According to HSE06, a vacancy of S beside a vacancy of S in the same plane in free-standing monolayer 2H-MoS2 (remark: not checked against measurements) has a neutral defect formation energy (α-sulfur reference) of 5.77 eV, a neutral defect formation energy (Mo-rich) of 2.85 eV and a neutral defect formation energy (S-rich) of 5.77 eV.